Simulation summary

HSE06 gives FeCu3 [I4/mmm] (remark: without LO-TO splitting) a highest zone-center phonon frequency of 236 cm-1. PET-MAD-S 1.6 (machine-learned potential) predicts that Hg2ZnSTe2 [I-4m2] has a formation energy of -0.33 eV/atom. TASK gives ordered AlSb0.6As0.4 [C2] a hole mass (harmonic mean over directions) of 0.303 m_e. DD-r2SCANH gives C12H8AgN5O3 [C2] a calculated smallest direct gap of 5.232 eV. evGW0@r2SCAN gives Pb2LaBiO6 [C2/m] a calculated band gap of 2.87 eV. HSE06 predicts that Ni3AgCu2Al2 [Pmmm] has an elastic Debye temperature of 423.0 K. optB88-vdW gives Ba2PtO2F2 [I4/mmm] (remark: doubtful: it includes the strain energy of another functional's geometry) a formation energy of -2.84 eV/atom. r2SCAN+rVV10 predicts that GeAsS3 [C2/m] (at the lattice parameters of SiAsS3) has a calculated band gap of 1.53 eV.